DFT results

ScIrSn [P63/mmc] | DFT-r2SCAN | permittivity at 633 nm (ε1) 3.7 | permittivity at 633 nm (ε2) 17
Yb4As2O [I4/mmm] | DFT-r2SCAN | permittivity at 633 nm (ε1) 3.6 | permittivity at 633 nm (ε2) 5.3
Pt₂NiTi [I4/mmm] | DFT-r2SCAN | permittivity at 633 nm (ε1) 22 | permittivity at 633 nm (ε2) 32
Ba2Pt5B4 [C2/m] | DFT-r2SCAN | permittivity at 633 nm (ε1) 2.4 | permittivity at 633 nm (ε2) 15
Au₂Pd₃Ti₂ [C2/m] | DFT-r2SCAN | permittivity at 633 nm (ε1) 6.8 | permittivity at 633 nm (ε2) 24
SnAg₆Mg₂ [C2/m] | DFT-r2SCAN | permittivity at 633 nm (ε1) -15 | permittivity at 633 nm (ε2) 20
AuRh₃La₂Sb₄ [P4̄m2] | DFT-r2SCAN | permittivity at 633 nm (ε1) 3.6 | permittivity at 633 nm (ε2) 13
SnGa₆Mg₁₂ [R3̄] | DFT-r2SCAN | permittivity at 633 nm (ε1) -35 | permittivity at 633 nm (ε2) 26
Ga₃Y [R3̄m] | DFT-r2SCAN | permittivity at 633 nm (ε1) -14 | permittivity at 633 nm (ε2) 36
Al₃Ca₂Ge [R3̄m] | DFT-r2SCAN | permittivity at 633 nm (ε1) -9.1 | permittivity at 633 nm (ε2) 20
Sc4IrIn3 [P4/mmm] | DFT-r2SCAN | permittivity at 633 nm (ε1) 4.3 | permittivity at 633 nm (ε2) 17
SnAg₆Te₄ [Fmm2] | r2SCAN+rVV10 | permittivity at 633 nm (ε1) 14 | permittivity at 633 nm (ε2) 18
Ta₂HfP [Cmcm] | DFT-r2SCAN | permittivity at 633 nm (ε1) 3.8 | permittivity at 633 nm (ε2) 22
Sn₃GaSr₄ [Pmm2] | DFT-r2SCAN | permittivity at 633 nm (ε1) 11 | permittivity at 633 nm (ε2) 14
Pt₈Pd₂Sb [C2/m] | DFT-r2SCAN | permittivity at 633 nm (ε1) -14 | permittivity at 633 nm (ε2) 25
Y2Pt4Ga3Al [P-4m2] | DFT-r2SCAN | permittivity at 633 nm (ε1) -6.4 | permittivity at 633 nm (ε2) 13
InScY₂ [Imm2] | DFT-r2SCAN | permittivity at 633 nm (ε1) 1.1 | permittivity at 633 nm (ε2) 18
A-site-ordered perovskite Ru₄Cu₃PrO₁₂ | r2SCAN+U | permittivity at 633 nm (ε1) 5.2 | permittivity at 633 nm (ε2) 2.6
NiHoGe₃ [Cmmm] | DFT-r2SCAN | permittivity at 633 nm (ε1) 1.7 | permittivity at 633 nm (ε2) 23
L10 PtV | DFT-r2SCAN | permittivity at 633 nm (ε1) 11 | permittivity at 633 nm (ε2) 40
Pt₃SrP [Cmcm] | DFT-r2SCAN | permittivity at 633 nm (ε1) 6.2 | permittivity at 633 nm (ε2) 20
SnMg₃La₄ [R3̄m] | DFT-r2SCAN | permittivity at 633 nm (ε1) -3.0 | permittivity at 633 nm (ε2) 19
LaRhAl5 [P4/mmm] | DFT-r2SCAN | permittivity at 633 nm (ε1) -0.14 | permittivity at 633 nm (ε2) 20
Ba2MgPd2 [C2/m] | DFT-r2SCAN | permittivity at 633 nm (ε1) -0.81 | permittivity at 633 nm (ε2) 12